* PtNiAl3 (#8), Zn-on-Al substitution (Zn_Al) (next to 6 Al, 2 Ni and 3 Pt), 1-in-18 doping, with -0.5% equibiaxial strain parallel to (11-20): DFT (r2SCAN) density of states within about 0.4 eV of the Fermi energy 0.236 states/eV per atom